Compound & Space group & System & Functional & Remark & Result \\
\hline
Rb2Li2ZrSe4 & C222 & - & HSE & - & average volume per atom 30.6 Å³ per atom \\
Hf$_{2}$Sn$_{3}$S$_{6}$Se$_{4}$ & No. 156 & P = 1 GPa & r²SCAN+rVV10 & - & m$_{e}$* 0.52 m_e \\
Na2SnCl4 & Cmmm & - & r²SCAN & - & calculated lowest direct band-gap energy E$_{dir}$ 3.524 eV \\
K$_{2}$PbCd$_{2}$Te$_{4}$ & No. 12 & uniaxially strained by +2% along [100], zero transverse strain & GGA-PBEsol & - & uniaxial stress σ (positive in tension) 0.819 GPa \\
Sn2PtS3Se3 & P3m1 & -0.8% biaxial strain in the (0001) plane & SCAN0 & - & calculated lowest direct band-gap energy E$_{dir}$ 2.804 eV \\
PdPtNiTe$_{6}$ & No. 149 & - & r²SCAN & - & mean density of states in a window of roughly ±0.2 eV centred on E$_{F}$ 0.429 states/eV per atom \\
KTlGe$_{2}$H$_{6}$ & No. 6 & - & r²SCAN+rVV10 & - & hole effective mass (harmonic mean over directions) 1.110 m_e \\
CdSc$_{2}$O$_{4}$ & No. 227 & P = 4 GPa & B1WC & - & calculated lowest direct band-gap energy E$_{dir}$ 4.320 eV \\
V$_{2}$Cu & No. 69 & - & GGA-PBEsol & without LO-TO splitting & highest optical phonon frequency at Γ 301 cm⁻¹ \\
PbGe$_{3}$C$_{2}$ & No. 156 & fixed SnGe$_{3}$C$_{2}$ cell & HSE & - & mean density of states in a window of roughly ±0.2 eV centred on E$_{F}$ 0.103 states/eV per atom \\
Mg$_{2}$Hg$_{4}$Se$_{5}$S & No. 1 & - & HSE & - & cell length a 7.396 Å; cell parameter along the b axis 7.427 Å; lattice parameter c 7.429 Å; ρ 6.369 g/cm3; average nearest-neighbor distance 2.573 Å \\
Cd$_{2}$NiO$_{3}$ & No. 164 & - & SevenNet-l3i5 (machine-learned potential) & - & lowest optical phonon frequency at Γ (imaginary shown as negative) 84.47 cm⁻¹ \\
Hf2ZrV3N6 & P-62m & - & DFT-LDA & - & mean density of states in a window of roughly ±0.4 eV centred on E$_{F}$ 0.481 states/eV per atom \\
WB$_{2}$ (tungsten diboride) & No. 166 & - & GGA-PBEsol & - & stiffness matrix element C33 941.7 GPa; stiffness matrix element C44 299.8 GPa; ν$_{H}$ 0.188; polycrystalline longitudinal elastic wave velocity v$_{l}$ 7.427 km/s; polycrystalline transverse sound velocity 4.603 km/s; θ$_{D}$ from the mean sound velocity 714.9 K \\
MoPd$_{4}$ & No. 87 & - & MACE-MPA-0 (machine-learned potential) & - & bulk modulus 193 GPa \\
hcp copper & - & biaxially strained by +1.5% in the (0001) plane & ADP (force field) & - & lowest optical phonon frequency at Γ (imaginary shown as negative) 117.2 cm⁻¹ \\